At the r2SCAN meta-GGA level, tau-Zr(HPO4)2 shows a largest phonon frequency in the Brillouin zone of 3633 cm^-1, an average phonon wavenumber of 676 cm^-1, a Debye temperature from the mean lattice vibrational frequency of 1297 K, a width of the largest phonon bandgap of 2304 cm^-1, a zero-point energy correction of 125.7 meV atom⁻¹ and a cV(298 K) of 0.683 J g⁻¹ K⁻¹.
At the r2SCAN meta-GGA level, Sc3AsS2 [Immm] shows a relative increase in electrical resistivity with temperature at room temperature of 0.38 % per K, a resistivity ρ at T = 77 K of 2.7 uOhm cm, an electrical resistivity ρ at room temperature of a 8 nm wire oriented along the most favourable of the three axes of 31 uOhm cm, a current-weighted electron mean free path at room temperature of 5.5 nm, a τ_Drude (300 K) of 7.8 fs and a κel at room temperature from the Wiedemann–Franz relation of 33 W m-1 K-1.
At the r2SCAN and r2SCAN+rVV10 level, SrMg2As2 [P-3m1] shows a highest infrared-active longitudinal optical mode frequency of 304 cm^-1.
According to r2SCAN meta-GGA, 6H-perovskite Ba3ZnSb2O9 (for T = 600 K) has a cubic anharmonic force as a percentage of the harmonic force at classical thermal displacements of 23, a percentage of the inverse lifetime of heat-carrying phonons due to four-phonon collisions of 32 and an off-diagonal contribution to lattice thermal conductivity in percent of 46.
At the r2SCAN meta-GGA level, Sn3O4 [Pbam] (for T = 300 K) shows a cubic anharmonic force as a percentage of the harmonic force at classical thermal displacements of 17, a percentage of the inverse lifetime of heat-carrying phonons due to four-phonon collisions of 12 and an off-diagonal contribution to lattice thermal conductivity in percent of 4.
At the r2SCAN meta-GGA level, YS2 [P21/c] shows an average on-site IFC (Y) of 117 N/m and an average on-site IFC (S) of 120 N/m.
At the HSE06 + SOC level, electrons in alpha-AgGaO2 [R-3m] shows a Seebeck coefficient at room temperature and a carrier concentration of 1e+18 cm⁻³ of -370 uV/K, a Seebeck coefficient at room temperature and a carrier concentration of 1e+19 cm⁻³ of -183 uV/K and a Seebeck coefficient at room temperature and a carrier concentration of 1e+20 cm⁻³ of -54 uV/K.
According to r2SCAN+rVV10, WMoSe3S [P3m1] (for T = 300 K) has a phononic part of the thermal conductivity for heat flow along the crystallographic a axis of 68 W m-1 K-1, a κph ∥ b of 68 W m-1 K-1 and a κL along c of 1.3 W m-1 K-1.